When TaNSe [P21/c] is calculated with r²SCAN, the DOS near EF (about ±0.4 eV) is 0.111 states/eV per atom.
We ran PBE on CrMnV2O8 [C2/m] ((001) in-plane biaxial strain of +1%) and found that its largest local spin magnetic moment μ_spin is 3.643 μB, its total energy per atom referenced to zero strain is 1.611 meV atom⁻¹ and its half-trace of the in-plane stress tensor (compression negative) is 2.120 GPa.
When Sc2Y2AlN5 [I4mm] is calculated with PBEsol (remark: doubtful: it includes the strain energy of another functional's geometry), the ΔHf is -1.92 eV/atom.
When WMoRuO9 [P4mm] is calculated with TPSS (remark: doubtful), the DOS near EF (about ±0.4 eV) is 0.329 states/eV per atom.